| Compound | Space group | Theory | Result |
|---|---|---|---|
| CaZrTiN3 | P3m1 | r2SCAN+rVV10, from the optical spectrum | plasma frequency ω_p of the free electrons 3.88 eV |
| Pa3Ir3Sb4 | I-43d | r²SCAN | bulk modulus B_0 149 GPa |